formula & system & theory & remark & result \\
\hline
α-cristobalite SiO$_{2}$(101) slab with a surface F density of 4.9 atoms/nm² & Zr atom (bonded to 4 N, and to F of the surface) of intact adsorbed Zr(NMe2)4, adsorbed at a surface density of 0.61 × 10¹⁴ per cm² & HSE06 ΔSCF on r2SCAN+rVV10 geometries & its lab check passed, but had no case like this; its calibration, in a metal, may not carry over; at best metastable, as a reacted form is lower; less sure for a transition metal in a compound & binding energy E$_{b}$ of the zirconium 3d5/2 level with respect to the vacuum level of the surface without adsorbates (calibrated to one measured line) 186.44 eV \\
TiN(111) with NH adsorbed at 100% of the lattice positions that the next N atoms would occupy & Zr atom (in C6H18N3Zr; bonded to 3 N, and to 3 N of the surface) of the adsorbed product of the step N-H* + Zr(NMe2)4 → N-Zr(NMe2)3* + HNMe2, adsorbed at a surface density of 1.08 × 10¹⁴ per cm² & RPBE ΔSCF on r2SCAN+rVV10 geometries & its lab check passed, but had no case like this; an idealized termination; its calibration, in a metal, may not carry over; the product may have lower forms; less sure for a transition metal in a compound & Zr 3d5/2 core-level binding energy (CLBE, Fermi-level reference, aligned to one measured peak) 180.47 eV \\
pristine ($\bar{1}$11) facet of m-ZrO$_{2}$ & surface Zr atom (bonded to 6 O, and to O of the adsorbate; 0.9 Å below the adsorbate-free surface's top heavy atom; one of 2 alike) beside intact adsorbed CoCp(CO)2, adsorbed at a surface density of 0.75 × 10¹⁴ per cm² & r2SCAN ΔSCF on r2SCAN+rVV10 geometries & its lab check passed, but had no case like this; its calibration, in a metal, may not carry over; less sure, as electrons probably drifted into a level that the hole pulls down; less sure for a transition metal in a compound & binding energy E$_{b}$ of the zirconium 3d5/2 level with respect to the vacuum level of the surface without adsorbates (calibrated to one measured line) 186.71 eV \\
β-Si3N4(0001) with 6.0 NH2 and 6.0 NH per nm² & Zr atom (in a molecule with no bond to the surface; bonded to 4 N) of intact adsorbed Zr(NEtMe)4, coverage 0.67 per nm² & PBEsol ΔSCF on r2SCAN+rVV10 geometries & its lab check passed, but had no case like this; its calibration, in a metal, may not carry over; less sure for a transition metal in a compound & binding energy E$_{b}$ of the zirconium 3d5/2 level with respect to the vacuum level of the surface without adsorbates (calibrated to one measured line) 184.30 eV \\